[LAK on r2SCAN geometries] amorphous-phase InGaZnO4, Zn atom (bonded to 4 O; 3.66 Å from the defect) (the lower in coupling of 2 such) at interstitial H (charge -1; as H on metal; nearest metals Ga at 1.6 Å, Ga at 2.1 Å, Zn at 3.3 Å, In at 3.3 Å and Ga at 3.3 Å) (remark: such values missed their lab check; a learned potential made the glass; usually not the lowest form at this charge): C_Q (e²qQ/h) of ⁶⁷Zn = -23.5 MHz
[HSE06 on r2SCAN geometries] amorphous In-Zn oxide (In:Zn = 1:3), Zn atom (bonded to 4 O; 3.18 Å from the defect) at interstitial H (charge -1; as a hydroxyl; nearest metals Zn at 2.2 Å, Zn at 2.4 Å, Zn at 2.4 Å, Zn at 2.4 Å and Zn at 2.4 Å) (remark: such values missed their lab check; a learned potential made the glass; it may ionize in a larger cell; metals trap two of the electrons, and in HSE06 such forms are almost never as stable as charge +1): C_Q (e²qQ/h) of ⁶⁷Zn = 11.3 MHz
[LAK on r2SCAN geometries] amorphous In-Ga-Zn oxide (In:Ga:Zn = 3:1:2), Zn atom (bonded to 4 O at 1.95 to 2.08 Å), defect-free, quenched sample 1 (remark: such values missed their lab check; a learned potential made the glass): C_Q (e²qQ/h) of ⁶⁷Zn = -18.0 MHz
[r2SCAN meta-GGA] amorphous Ga-Zn-O with Ga:Zn = 1:1, Zn atom (neighbours O at 1.91, 1.94 and 2.03 Å; H at 1.64 Å; nearest metal Zn at 2.99 Å; 1.64 Å from the defect) at an O vacancy holding one H (charge -1; as H on metal; the missing O was bonded to 2 Ga and 2 Zn; nearest metals Ga at 1.3 Å, Zn at 1.8 Å, Zn at 2.1 Å, Zn at 3.2 Å and Zn at 3.4 Å) (remark: such values missed their lab check; a learned potential made the glass; metals trap two of the electrons, and in HSE06 such forms are almost never as stable as charge +1): C_Q (e²qQ/h) of ⁶⁷Zn = 16.4 MHz, electric field gradient asymmetry parameter = 0.82
[r2SCAN meta-GGA] amorphous In-Ga-Zn-O (In:Ga:Zn = 1:1:4), Zn atom (bonded to 4 O; 3.62 Å from the defect) at interstitial H (charge +1; as a hydroxyl; nearest metals Ga at 2.4 Å, Zn at 2.6 Å, In at 2.6 Å, Ga at 3.1 Å and Ga at 3.5 Å) (remark: such values missed their lab check; a learned potential made the glass): C_Q (e²qQ/h) of ⁶⁷Zn = 21.1 MHz, electric field gradient asymmetry parameter = 0.70